Crystal, Symmetry, Case, Functional, Remark, CBM depth below vacuum [eV]
monoclinic MgCdCl₂Br₂, Cm, "2D sheet, number of layers: 1", PBEsol+D3(BJ), doubtful, 3.69